YGaAl2N4 (P3m1)
functional: r²SCAN
calculated smallest direct gap: 2.674 eV

ordered InSe0.25S0.75 (P1, triclinic)
functional: r2SCAN+D3(BJ)
CBM effective mass: 0.30 m₀

ordered Cd0.5Zn0.5WO4 (P2, monoclinic), (100)-plane biaxial strain: -1.5%
functional: GGA-PBE
remark: doubtful
directionally averaged hole effective mass (harmonic mean): 1.081 m₀

Mo2TaB6 (P6/mmm, hexagonal), shear strain of +3% between the [11-20] and [1-100] directions
functional: GGA-PBEsol
density of states within about 0.2 eV of the Fermi energy: 0.478 states/eV per atom
shearing stress: 6.420 GPa